DFT results

At the HSE06 level, AlSeTe3TlZn [P1] shows a lowest optical phonon at the zone centre (negative if imaginary) of 51.55 cm⁻¹.
At the Stillinger-Weber (force field) level, HgS4TeZn4 [R3m] shows a lowest optical phonon at the zone centre (negative if imaginary) of 37.52 cm⁻¹.
At the rVV10 level, S2V3 [I4/mmm] shows a lowest optical phonon at the zone centre (negative if imaginary) of 82.87 cm⁻¹.
At the PET-MAD-S 1.6 (machine-learned potential) level, Cl6GaIn2Na [R-3] shows a lowest optical phonon at the zone centre (negative if imaginary) of 32.93 cm⁻¹.
At the HSE06+D3(BJ) level, Te2Zr3 [I4/mmm] shows a lowest optical phonon at the zone centre (negative if imaginary) of 75.95 cm⁻¹.
At the PBEsol level, BClMg2N2 [C2/c] (on the lattice of Mg2BN2Br) shows a lowest optical phonon at the zone centre (negative if imaginary) of 59.19 cm⁻¹.
At the PBEsol level, AlCoLiV [F-43m] (-2.4% biaxial strain in the (001) plane) shows a lowest optical phonon at the zone centre (negative if imaginary) of 242.1 cm⁻¹.
At the HSE06 level, GaMnV [I4mm] (on the lattice of VMnAl) shows a lowest optical phonon at the zone centre (negative if imaginary) of 194.0 cm⁻¹.
At the PET-MAD-S 1.6 (machine-learned potential) level, Cs2F6PRb [Fm-3m] shows a lowest optical phonon at the zone centre (negative if imaginary) of -164.5 cm⁻¹.
According to PBEsol, dinickel boride [I4/mcm] (-2.4% uniaxial strain along [001]) has a lowest optical phonon at the zone centre (negative if imaginary) of 163.3 cm⁻¹.
At the r2SCAN level, NNiTi3 [Cmcm] (on the lattice of Zr3NiN) shows a lowest optical phonon at the zone centre (negative if imaginary) of 81.21 cm⁻¹.
At the rev-vdW-DF2 level, YGe3 [Cmcm] (+2.4% biaxial strain in the (010) plane) shows a lowest optical phonon at the zone centre (negative if imaginary) of 36.99 cm⁻¹.